Calculated properties

## the reaction Mo(PhEt)2* + O* → Mo(PhEt)* + cyclo[C(CH2CH3)CHCH(O)CHCHCH]* on Mo(111), PhEt: ethylbenzene
optB88-vdW//rev-vdW-DF2 results
remark: the same calculation in rev-vdW-DF2 missed its lab check; only an estimate, as no saddle converged
activation barrier from reactants adsorbed at infinite separation: 0.06 eV

## cleavage of the Si–H bond in the silicon cluster model Si(SiH3)(OH)2–H by HF in aqueous solution, extra explicit waters: 3, etchant: 1 M, mechanism: associative
ωB97M-V/SMD//B3LYP-D4 results
remark: this method missed its lab check
ΔG‡ component at 25 °C from the electronic energy in vacuum: -13.2 kJ mol⁻¹
implicit solvation contribution to the free energy barrier at 25 °C: 21.7 kJ mol⁻¹
ZPE part of the Gibbs barrier (25 °C): 4.4 kJ mol⁻¹
thermal enthalpy contribution to ΔG‡ at 25 °C: -2.3 kJ mol⁻¹
entropic barrier −TΔS‡ at 25 °C: 53.8 kJ mol⁻¹

## ZnTe, Sn_Zn
HSE06 hybrid DFT results
closest tin–tellurium distance, charge state +2: 2.77 Å
distance of the Sn atom from the lattice site, charge +2: 0.05 Å
closest tin–tellurium distance, charge state +1: 2.86 Å
distance of the Sn atom from the lattice site, charge +1: 0.02 Å
closest tin–tellurium distance, charge state 0: 2.86 Å
distance of the Sn atom from the lattice site, charge 0: 1.74 Å

## NiAl (Pm-3m, No. 221), Co_Ni, chemical potentials bounded by the elemental phases or spontaneous vacancy formation, competing compounds not considered
PBEsol on r2SCAN geometries results
remark: not checked against measurements
solution energy of Co under Ni-rich conditions, relative to bulk Co: 0.20 eV
solution energy of Co under Al-rich conditions, relative to bulk Co: -0.91 eV

## gas-phase ion-pair formation e⁻ + AlH2(vinyl) → AlH2⁺ + C2H3⁻ + e⁻
PBE0-D3(BJ)//ωB97X-D3(BJ) results
remark: not checked against measurements
thermochemical onset at 0 K: 10.41 eV

## amorphous SiBCN with 8 at.% H (Si28B24N54C8H10 model), reaction Si-N + H2 → Si-H + H-N of one molecule with one Si-N bond, at one 1.75 Å bond picked as typical, with the attacked Si bonded to 4 N, and the leaving N to 1 B and 2 Si at angles of 109° and 129° to the bond, in the product
r2SCAN+rVV10 results
remark: the glass is a bond-switching model; other bonds change too; the attacked bond doesn't fully break
interatomic distance from the attacked Si center to the leaving-group N: 1.93 Å
distance between the attacked Si and the attacking H of the molecule: 1.62 Å
distance between the molecule's attacking and transferred hydrogen atoms: 3.01 Å
distance between the leaving N and the transferred H: 1.04 Å

## the gas-phase ion-pair formation e⁻ + B(CF3)Cl2 → B(CF3)Cl⁺ + Cl⁻ + e⁻
ωB97M-V//ωB97X-D3(BJ) results
remark: not checked against measurements
thermochemical onset at 0 K: 9.77 eV

## wurtzite GaN doped with 41.7% Sc on the cation sites, Ga28Sc20N48 SQS (one configuration), (0001) film strained biaxially by -3%, homogeneous +P to -P or reverse switching through the layered hexagonal structure
HSE06 on r2SCAN+rVV10 geometries results
calculated VBM–CBM gap (at the transition state): 3.40 eV

## dissociation of adsorbed CH3N into adsorbed CH2N and H on W(110)
harmonic transition-state theory on r2SCAN+rVV10//rev-vdW-DF2 results
remark: the same calculation in rev-vdW-DF2 missed its lab check on barriers
decadic logarithm of the forward rate coefficient in s⁻¹ at 200 °C: 8.4
decadic logarithm of the forward rate coefficient in s⁻¹ at 300 °C: 9.1
decadic logarithm of the forward rate coefficient in s⁻¹ at 400 °C: 9.6
log10 of the reverse rate constant in s⁻¹ at 300 °C, per site at unit coverages: 6.1

## Ce-alloyed polar Pca2₁ Hf0.5Zr0.5O2 with Ce on 6.25% of cation sites, (001) film, +3% epitaxial strain, one Hf15Zr15Ce2O64 SQS supercell
r2SCAN+rVV10 results
ECN(Ce): 6.6
mean bond length of cerium atoms: 2.288 Å
ECN(Hf): 6.4
mean bond length of hafnium atoms: 2.145 Å
ECN(Zr): 6.4
mean bond length of zirconium atoms: 2.158 Å

## InF2⁻ + Cl dissociation channel of isolated InF2Cl⁻
ωB97M-V//ωB97X-D3(BJ) results
remark: not checked against measurements
ΔE_diss(0 K): 2.89 eV

## amorphous HfO2 sandwiched between Ti3AlC(001) electrodes, Ti atom (bonded to 2 C at 2.08 Å and 3 Al at 2.82 to 3.12 Å; 2.2 Å into the electrode from the electrode's outer plane) in a stack
LAK ΔSCF on r2SCAN geometries results
remark: atoms' shifts narrowly missed their lab check; one small model of the interface; the stack's own moments are left out
EB(Ti 2p3/2) relative to EF, calibrated to one measured peak: 453.97 eV
Ti 2p binding energy shift relative to the average peak position in the electrode interior: -0.20 eV

## amorphous Al2O3 with 7.2 F per nm², surface O atom (bonded to 3 Al, and to Zr of the adsorbate; 1.7 Å below the adsorbate-free surface's top heavy atom) beside intact adsorbed ZrCl4, coverage 0.90 per nm²
HSE06 ΔSCF on r2SCAN+rVV10 geometries results
remark: its lab check passed, but had no case like this; one small patch, and a learned potential made the glass; the surface is metastable, as it has a lower form; a bond of the surface opens
O 1s binding energy (referenced to the vacuum level of the adsorbate-free surface, calibrated to one measured line): 537.44 eV
O 1s BE shift from the substrate signal: -0.28 eV

## interstitial H in amorphous InGaZnO4 (cooled at 3 K/ps), 168-atom sample no. 1
HSE06 (relaxed in HSE06) + transition-state theory with r2SCAN prefactors results
remark: a learned potential made the glass; the activation energy is too high, to judge by measurements; corrected for the glass's own relaxation
effective activation energy of defect diffusion, charge state +1, 100 to 400 °C: 1.38 eV
log10 of the Arrhenius prefactor of the diffusivity in cm²/s for charge +1 between 100 and 400 °C: -0.5

## ZnO, Mn_Zn, charge-state-specific ground-state geometry
HSE06 hybrid DFT results
remark: not checked against measurements
lowest principal elastic dipole moment at charge +1 and EF = Ev (positive sign: defect expands the lattice): -0.9 eV
intermediate principal value of the force dipole tensor (elastic dipole, positive for dilation of the crystal) in the +1 charge state, EF at the valence band top: 2.3 eV
largest eigenvalue of the defect force-dipole tensor at charge +1, with the Fermi level at the valence band edge (positive when the defect expands the lattice): 4.5 eV

## perovskite-type CaTiO3 in which hafnium replaces 2 of the titanium atoms in 8 formula units, one SQS supercell relaxed to zero stress, P21 symmetry
DFT (PBEsol) results
remark: not checked against measurements
lowest non-acoustic phonon frequency at the gamma point (40-atom cell, LO-TO splitting omitted): 41 cm-1
highest optic-mode wavenumber at the Brillouin-zone centre (cell of 40 atoms, LO–TO splitting omitted): 820 cm-1

## wurtzite AlN with Ga on 12.5% of the cation sites and Y on 12.5% of the cation sites, stress-free, one quasi-random Al36Ga6Y6N48 cell, single domain
HSE06 hybrid DFT results
remark: not checked against measurements
piezoelectric coefficient e33: 1.68 C m⁻²
piezoelectric coefficient e31: -0.66 C m⁻²
piezoelectric coefficient e15: -0.38 C m⁻²
e31,f: -1.32 C m⁻²

## α-cristobalite SiO2(101) surface with 4.9 single silanol groups per nm², Hf atom (in C13H17HfO; bonded to O and 10 C, and to O of the surface) of the adsorbed product of the step O-H* + Hf(MeCp)2Me(OMe) → O-Hf(MeCp)2(OMe)* + CH4, adsorbate coverage of 0.61 per nm²
r2SCAN on r2SCAN+rVV10 geometries results
remark: the product may have lower forms
ground-state QTAIM charge of Hf: 2.33 e
Bader charge on Hf in the core-hole state, including the charge of the hole: 2.28 e
ΔN_Bader of the adsorbate (core-hole state minus ground state, overestimates charge transfer): 0.19

## clean copper (111) surface, reaction AlHMe2 → AlHMe* + Me* (AlHMe2 = hydridodimethylaluminium), 10 Pa gas pressure, 0.88 nm² cell
transition-state theory on rev-vdW-DF2//r2SCAN+rVV10 results
remark: this method missed its lab check on sticking probabilities; the product can fall back, so it assumes a further step that takes 1 s; with estimated vibrations
log10(r_net / s⁻¹) per site at 150 °C, competing reactions neglected: -3.7
log10(r_net / s⁻¹) per site at 250 °C, competing reactions neglected: -3.1
log10(r_net / s⁻¹) per site at 350 °C, competing reactions neglected: -4.2
log10(r_net / s⁻¹) per site at 450 °C, competing reactions neglected: -5.2

## reaction Ru(Me-amd)2* + O* → Ru(Me-amd)* + CH3NC(CH3)(O)NCH3* on Ru(10-15), Me-amd: N,N'-dimethylacetamidinate
r2SCAN+rVV10//rev-vdW-DF2 results
remark: this method puts whole depositions too far uphill
energy of reaction with all species adsorbed separately: 0.79 eV

## Al (Fm-3m, No. 225), Al vacancy at the 60° 1/2⟨110⟩ dislocation, 1/2⟨110⟩(111) slip system, dislocation line along ⟨110⟩, one defect every 8.5 Å along the dislocation
r2SCAN on PBEsol geometries results
remark: this method missed its lab check
defect–dislocation interaction energy, with attraction counted as positive: 0.21 eV

## amorphous ternary oxide containing indium and gallium in a mole ratio of 1 to 1, In atom (bonded to 5 O and 1 H; to 6 O without the defect; 2.21 Å from the defect) at an O vacancy holding two H (charge 0; as two H on metals; the missing O was bonded to 2 In and 1 Ga; nearest metals Ga at 1.9 Å, In at 2.1 Å, In at 2.2 Å, Ga at 3.6 Å and In at 3.7 Å)
r2SCAN meta-GGA results
remark: not checked against measurements; a learned potential made the glass; with the core hole its sign may differ
ΔEB(In 1s, initial state) with respect to the pristine-film In average: 0.12 eV
In 1s binding energy shift in the initial-state approximation, relative to the same atom without the defect: 0.62 eV

## the aqueous cleavage of the Ti-O bond of TiF3-OTi(OH)3 (a cluster model of TiO2) by HCl, 3 further explicit waters, etchant at 1 mol/L, its parts already together, a path on which the metal first binds the new group
ωB97M-V/SMD//B3LYP-D4 results
remark: this method missed its lab check; includes the metal's uptake of water; the metal may hold too few waters; forms with a further bridge, which can be much lower, were left out
electronic energy of the entrance-channel complex relative to the separated-reactant asymptote: -88.4 kJ mol⁻¹
electronic energy of the first saddle point (Ti–Cl bond formation) measured from the separated reactants: -82.7 kJ mol⁻¹
electronic energy of INT1 (scissile bond intact, new group other than water bound to the metal) relative to the isolated reactants: -112.1 kJ mol⁻¹
electronic energy of TS2 (H transfer) relative to the separated reactants: -67.6 kJ mol⁻¹
electronic energy, with respect to the isolated reactants, of the second intermediate with the bond unbroken and a new group other than H2O bound to the metal centre: -88.1 kJ mol⁻¹
electronic energy of the third transition state (Ti–O bond breaking) with respect to the separated reactants: -36.2 kJ mol⁻¹

## H-terminated Ge(100)-(2×1) (one H per dimer atom), etch step (*Ge)GeF3 + HF(g) + H2O(g) → *GeH + GeF4(g) + H2O(g) (HF breaking the last Ge-Ge back bond, with H2O as the proton's relay; once the site has reacted with 2 HF), simulation cell of 1.28 nm²
RPBE//r2SCAN+rVV10 results
remark: r2SCAN+rVV10 missed its lab check on barriers; may include the relief of strain in an etched pit
reverse activation energy relative to the adsorbed products: 1.21 eV

## P21/c ZrO2 co-doped with 3.12% Gd and 3.12% Ga on the cation sublattice, charge-compensated by vacancies on 1.56% of O sites, zero stress, one Zr30GdGaO63 special quasirandom structure (SQS)
DFT-LDA results
remark: not checked against measurements
pseudocubic lattice parameter, shortest axis: 5.096 Å
intermediate axis length of the pseudocubic unit cell: 5.175 Å
largest pseudocubic lattice parameter: 5.250 Å

## Pt5AgSi (P4/mmm, No. 123), structure optimized with r2SCAN
LAK results
ballistic conductance per unit area across the (001) plane: 0.880 ×10¹⁵ S/m²
ballistic conductance per unit area across the (100) plane: 0.851 ×10¹⁵ S/m²
ballistic conductance per unit area across the (110) plane: 0.844 ×10¹⁵ S/m²
ballistic conductance per unit area across the (101) plane: 0.896 ×10¹⁵ S/m²
ballistic conductance per unit area across the (111) plane: 0.853 ×10¹⁵ S/m²

## amorphous HfF4, reaction HfCl3* + F* → Hf vacancy + HfFCl3(g) at a top Hf atom (originally bonded to 6 F), surface area of 1.39 nm² per cell
RPBE//r2SCAN+rVV10 results
remark: not checked against measurements; a state may be metastable; one site of one small amorphous model
energy required for desorption of the etch product: 0.10 eV

## thermal ALD of RhSi on Si-terminated MnP-type RhSi(011) (axes b < a < c) from Rh(CH2CHCH2)3, then Si3H8, doses: 10 Pa for 2 s then 100 Pa for 10 s, with 5 s purges
a mean-field microkinetic model on optB88-vdW//rev-vdW-DF2 (worse than guessing on published processes) results
remark: this model missed its lab check; growth from the precursor alone may be false; the precursor already loosens a ligand as it lands; the model has no sink for the precursor's carbon, so any that stays limits growth
lower bound of the atomic layer deposition temperature window, scanned over 50–400 °C: 200 °C

## Pb/1H-NbS2 monolayer with one upper-face S monovacancy (one Pb atom, no substrate), deposited from above, final relaxed position
rev-vdW-DF2 results
remark: the same calculation in r2SCAN+rVV10 missed its lab check
vertical displacement from the sheet midplane, upward positive: 2.65 Å

## surface reaction CH2C(C)N(a) → CH2CC(a) + N(a) on the Si termination of hexagonal MoSi2(10-11)
r2SCAN+rVV10//rev-vdW-DF2 results
remark: not checked against measurements
energy of reaction with all species adsorbed separately: 0.89 eV

## clean (100)-oriented TiN surface, C atom (in C3H9Si; bonded to 3 H and Si; one of 2 alike) of reacted SiMe3Cl (split into C3H9Si (on N and Ti) and Cl (on Ti)), adsorbate coverage of 0.86 per nm²
RPBE ΔSCF on r2SCAN+rVV10 geometries results
remark: not checked against measurements; other products may be lower
C 1s core-electron binding energy shift (ΔCEBE) from C attached to 3 H and one Si in an isolated Si(CH3)3Cl molecule after adding the work function of the surface without adsorbate: -2.35 eV

## single Ir adatom on F-terminated Si(111) (one F per surface Si atom)
HSE06+D3(BJ)//r2SCAN+rVV10 results
remark: the same calculation in r2SCAN+rVV10 missed its lab check on metal adatoms; it lies within the top layers, so is no ordinary adatom; may depend on the cell and k-mesh; an idealized termination
E_ads (vs. isolated atom, negative = bound): -5.528 eV